Computed values

* Cs2Cu3IrF12 in R-3m: r2SCAN shifted to the HSE06 gap refractive index for 589 nm light polarised normal to the c axis 1.73, refractive index for 589 nm light polarised parallel to the c-axis 1.82
* C18H18O2 in P-1: r2SCAN+rVV10 shifted to the HSE06 gap n(589 nm) at 24° from the b axis 1.54, 589 nm refractive index along an indicatrix axis inclined at 30° to a 1.86, refractive index at 9° from [001] at a wavelength of 589 nm 1.95
* RbHgV2Br8 in C2/m: r2SCAN+U+rVV10 shifted to the HSE06 gap n(589 nm, E nearly ⊥ ac) 1.81, refractive index at 589 nm for light polarized almost perpendicular to the bc plane 1.81, refractive index at 5° from [001] at a wavelength of 589 nm 2.02
* LiRhGeO4 in Imma: r2SCAN shifted to the HSE06 gap index of refraction for a-polarized light (589 nm) 2.06, refractive index nb at 589 nm 2.20, refractive index for 589 nm light polarised parallel to the c-axis 2.10
* AgMnAs2O7 in C2: r2SCAN+U shifted to the HSE06 gap 589 nm refractive index along an indicatrix axis inclined at 14° to a 2.20, refractive index nb at 589 nm 2.09, refractive index at 23° from [001] at a wavelength of 589 nm 2.36
* Ag3SiF7 in Cm: r2SCAN shifted to the HSE06 gap n(589 nm) for E ⊥ bc 1.63, refractive index nb at 589 nm 1.68, refractive index for 589 nm light polarised parallel to the c-axis 1.72
* LaAlSe3 in C2/m: r2SCAN+rVV10 shifted to the HSE06 gap 589 nm refractive index along an indicatrix axis inclined at 36° to a 2.72, refractive index nb at 589 nm 2.82, refractive index at 36° from [001] at a wavelength of 589 nm 2.82
* Na3BiCd2O6 in C2/m: r2SCAN shifted to the HSE06 gap refractive index at 589 nm nearly normal to the ab plane 2.00, refractive index nb at 589 nm 2.07, 589 nm refractive index along an indicatrix axis inclined at 3° to a 2.07
* C10H14Cl2N4OZn in P-1: r2SCAN+rVV10 shifted to the HSE06 gap 589 nm refractive index along an indicatrix axis inclined at 11° to a 1.60, n(589 nm) at 21° from the b axis 1.79, refractive index at 589 nm nearly normal to the ab plane 1.86
* Ba2Mn(BO3)2 in C2/m: r2SCAN+U shifted to the HSE06 gap refractive index at 589 nm nearly normal to the ab plane 1.78, n(589 nm) at 7° from the b axis 1.86, 589 nm refractive index along an indicatrix axis inclined at 10° to a 1.87
* CaZn7O8 in P3m1: r2SCAN shifted to the HSE06 gap refractive index for 589 nm light polarised normal to the c axis 2.00, refractive index for 589 nm light polarised parallel to the c-axis 1.99
* Zr2Ni2InSb in Pm: r2SCAN shifted to the HSE06 gap 589 nm refractive index along an indicatrix axis inclined at 13° to a 4.39, refractive index nb at 589 nm 4.58, refractive index at 32° from [001] at a wavelength of 589 nm 4.56
* NaPbO(AsO4) in C2/c: r2SCAN shifted to the HSE06 gap refractive index at 589 nm for light polarized almost perpendicular to the bc plane 1.92, refractive index nb at 589 nm 1.96, refractive index at 4° from [001] at a wavelength of 589 nm 2.04
* Ba3CrTa2O9 in C2/m: r2SCAN+U shifted to the HSE06 gap 589 nm refractive index along an indicatrix axis inclined at 40° to a 2.15, refractive index at 51° from [001] at a wavelength of 589 nm 2.18, n(589 nm) at 29° from the b axis 2.19
* Au3PoO6 in C2/m: r2SCAN shifted to the HSE06 gap 589 nm refractive index along an indicatrix axis inclined at 43° to a 1.34, refractive index nb at 589 nm 0.25, refractive index at 43° from [001] at a wavelength of 589 nm 2.63
* actinium oxide (Ac2O3) in P-3m1: r2SCAN shifted to the HSE06 gap refractive index for 589 nm light polarised normal to the c axis 2.04, refractive index for 589 nm light polarised parallel to the c-axis 2.05
* CrGeRuO6 in P4_2nm: r2SCAN+U shifted to the HSE06 gap refractive index for 589 nm light polarised normal to the c axis 2.81, refractive index for 589 nm light polarised parallel to the c-axis 3.33
* Bi3BO6 in Pnma: r2SCAN shifted to the HSE06 gap + spin-orbit coupling index of refraction for a-polarized light (589 nm) 2.47, refractive index nb at 589 nm 2.58, refractive index for 589 nm light polarised parallel to the c-axis 2.45
* Na3Th(CO3)4 in R32: r2SCAN shifted to the HSE06 gap refractive index for 589 nm light polarised normal to the c axis 2.42, refractive index for 589 nm light polarised parallel to the c-axis 1.52
* Ca3Sn2Si4O14 in C2/c: r2SCAN shifted to the HSE06 gap refractive index nb at 589 nm 1.79, 589 nm refractive index along an indicatrix axis inclined at 44° to a 1.79, refractive index at 15° from [001] at a wavelength of 589 nm 1.83
* ziesite (copper pyrovanadate): r2SCAN shifted to the HSE06 gap refractive index at 589 nm for light polarized almost perpendicular to the bc plane 1.98, refractive index nb at 589 nm 2.25, refractive index at 7° from [001] at a wavelength of 589 nm 2.26 [experiment: refractive index 2.055 (β, at 589 nm)]
* C8H18ClLiN2O4 in Fdd2: r2SCAN+rVV10 shifted to the HSE06 gap index of refraction for a-polarized light (589 nm) 1.58, refractive index nb at 589 nm 1.58, refractive index for 589 nm light polarised parallel to the c-axis 1.55
* Rb2HgFeBr6 in C2/m: r2SCAN+U+rVV10 shifted to the HSE06 gap refractive index nb at 589 nm 2.09, refractive index at 61° from [001] at a wavelength of 589 nm 2.19, 589 nm refractive index along an indicatrix axis inclined at 17° to a 2.28
* BaFeSi4O10 in P21212: r2SCAN+U shifted to the HSE06 gap index of refraction for a-polarized light (589 nm) 1.64, refractive index nb at 589 nm 1.63, refractive index for 589 nm light polarised parallel to the c-axis 1.65 [experiment: BaFeSi4O10 (gillespite, P4/ncc): refractive index 1.621 (at 589 nm, in the basal plane), refractive index 1.619 (at 589 nm, along c)]
* lanthanum diselenide (LaSe2) in Pma2: r2SCAN+rVV10 shifted to the HSE06 gap index of refraction for a-polarized light (589 nm) 3.86, refractive index nb at 589 nm 3.64, refractive index for 589 nm light polarised parallel to the c-axis 3.08
* GdB3O6 in C2/c: r2SCAN shifted to the HSE06 gap refractive index at 14° from [001] at a wavelength of 589 nm 1.66, 589 nm refractive index along an indicatrix axis inclined at 50° to a 1.71, refractive index nb at 589 nm 1.72
* Cm6WO12 in R-3: r2SCAN shifted to the HSE06 gap refractive index for 589 nm light polarised normal to the c axis 2.25, refractive index for 589 nm light polarised parallel to the c-axis 2.22
* CuBeF5 in C2/c: r2SCAN shifted to the HSE06 gap refractive index nb at 589 nm 1.65, refractive index at 28° from [001] at a wavelength of 589 nm 1.72, 589 nm refractive index along an indicatrix axis inclined at 58° to a 1.85
* Li2(OH)I in Pnma: r2SCAN shifted to the HSE06 gap + spin-orbit coupling index of refraction for a-polarized light (589 nm) 1.70, refractive index nb at 589 nm 1.69, refractive index for 589 nm light polarised parallel to the c-axis 1.74
* ErCuW2O8 in P2/c: r2SCAN shifted to the HSE06 gap refractive index nb at 589 nm 2.50, 589 nm refractive index along an indicatrix axis inclined at 35° to a 2.75, refractive index at 11° from [001] at a wavelength of 589 nm 3.05
* TlCeS2Cl in P2_1/m: r2SCAN+rVV10 shifted to the HSE06 gap refractive index at 3° from [001] at a wavelength of 589 nm 2.73, refractive index at 589 nm for light polarized almost perpendicular to the bc plane 3.06, refractive index nb at 589 nm 3.26
* strontium carbonate (SrCO3) in C2/m: r2SCAN shifted to the HSE06 gap refractive index at 31° from [001] at a wavelength of 589 nm 1.52, refractive index nb at 589 nm 1.67, 589 nm refractive index along an indicatrix axis inclined at 54° to a 1.70 [experiment: SrCO3 (Pnma): refractive index 1.61 (at 589 nm)]